{"formula": "Ga2Au2Y", "sg": "P4/nmm", "case": "(100) face, 10.6 Å film", "xc": "PET-MAD-S 1.6 (machine-learned potential)", "surface energy [J/m²]": 1.2}
{"formula": "CaCsSbBr6", "sg": "P312", "case": "(11-20) face, 14.7 Å film", "xc": "r²SCAN+SOC", "remark": "doubtful: it includes the strain energy of another functional's geometry", "surface energy [J/m²]": 0.2}
{"formula": "Ta4TiC5", "sg": "Immm", "case": "(001) surface, 7.8 Å film", "xc": "DFT (PBEsol)", "surface energy [J/m²]": 3.7}
{"formula": "Ni2RuW", "sg": "I-4m2", "case": "(100) face, 7.4 Å film", "xc": "r²SCAN+rVV10", "surface energy [J/m²]": 3.5}
{"formula": "TiTa2WN4", "sg": "P3m1", "case": "(11-20) surface, 4.3 Å film", "xc": "DFT (PBEsol)", "surface energy [J/m²]": 3.2}
{"formula": "lanthanum titanium trioxide", "sg": "C2/m", "case": "(100) face, 13.1 Å film", "xc": "AM05", "remark": "doubtful: it includes the strain energy of another functional's geometry", "surface energy [J/m²]": 0.5}
{"formula": "GaZn8Ag2", "sg": "C2/m", "case": "(100) face, 20.1 Å film", "xc": "HSE06 hybrid DFT", "remark": "doubtful: it includes the strain energy of another functional's geometry", "surface energy [J/m²]": 0.9}
{"formula": "AuSr2", "sg": "Pnnm", "case": "(001) face, 11.2 Å film", "xc": "optB88-vdW", "remark": "doubtful: it includes the strain energy of another functional's geometry", "surface energy [J/m²]": 0.6}
{"formula": "SnCuBaSb", "sg": "Cmcm", "case": "(100) face, 11.8 Å film", "xc": "r2SCAN meta-GGA", "surface energy [J/m²]": 0.7}
{"formula": "Ru5Cr8", "sg": "R-3m", "case": "(10-11) face, 11.8 Å film", "xc": "DFT (PBEsol)", "surface energy [J/m²]": 3.2}
{"formula": "Zr6N2O", "sg": "Pnnm", "case": "(001) face, 19.5 Å film", "xc": "vdW-DF2", "remark": "doubtful: it includes the strain energy of another functional's geometry", "surface energy [J/m²]": 1.9}
{"formula": "double perovskite ReInSr2O6", "case": "(010) face, 8.6 Å film", "xc": "HSE06 hybrid DFT", "surface energy [J/m²]": 1.2}
{"formula": "AuYO2", "sg": "P63/mmc", "case": "(10-10) face, 6.1 Å film", "xc": "DFT (PBEsol)", "surface energy [J/m²]": 0.7}
{"formula": "InPdPtSc", "sg": "F-43m", "case": "(110) face, 6.9 Å film", "xc": "HSE06 hybrid DFT", "remark": "doubtful: it includes the strain energy of another functional's geometry", "surface energy [J/m²]": 1.2}
{"formula": "CuUPO", "sg": "P4/nmm", "case": "(100) face, 3.7 Å film", "xc": "MACE-MPA-0 (machine-learned potential)", "surface energy [J/m²]": 1.0}
{"formula": "CuPt2", "sg": "I4/mmm", "case": "(001) face, 16.7 Å film", "xc": "HSE06 hybrid DFT", "remark": "doubtful: it includes the strain energy of another functional's geometry", "surface energy [J/m²]": 2.0}